{"compound": "ordered Cs₁.₅Na₀.₅AuSb", "space_group": "Pm", "method": "r2SCAN", "average volume per atom [A^3/atom]": 39.2}
{"compound": "pyrite-type PtN₂", "system": "-1.5% biaxial strain in the (111) plane, other dimensions held", "method": "PBEsol", "theoretical lowest direct bandgap [eV]": 1.966}